cubic Ca₃Cu₆Ga₂ (No. 229) by r2SCAN -> mean atoms-in-molecules (AIM) charge on Ca 1.30 e, mean atoms-in-molecules (AIM) charge on Cu -0.44 e, mean atoms-in-molecules (AIM) charge on Ga -0.54 e
Sr2Au3Al4Sn (P-4m2) by r2SCAN -> number of 5p electrons per tin atom in filled states 3.0, band center ε_5p − EF of occupied Sn states -3.56 eV